Computed values

RhSi [P4/mmm] by DFT (r2SCAN) -> volumetric mass density 8.48 g cm⁻³, cohesive energy (E_coh) 5.58 eV/atom, Fermi-level density of states 0.58 per eV per atom; vs observed: RhSi (B20, P213): density 8.5 g/cm³ (X-ray density)
hexagonal OsO3 [P6/mmm, no. 191] by DFT (r2SCAN) -> atomic volume 14.1 Å³/atom